Calculated properties

Hf2ZrMo3N6 (P-62m), (10-10) surface, 4.4 Å film by hybrid DFT (HSE06) → electron work function 3.89 eV